According to DFT-r2SCAN, AlAsO4 [P3121] has a main Raman peak position of 416 cm^-1, a strongest Raman peak area as % of total spectral area of 38, a Raman scattering efficiency S of the strongest mode of 95 ×10⁻⁹ per cm per sr, a Raman efficiency (total) of 250 ×10⁻⁹ per cm per sr and an average high-frequency dielectric constant ε_∞ of 2.56.
At the r2SCAN+rVV10 and r2SCAN level, orthorhombic BaSrZnP2 [Cmc21, #36] shows a second-order elastic constant C44 of 25.8 GPa, a second-order elastic constant C55 of 38.8 GPa and a second-order elastic constant C66 of 40.9 GPa.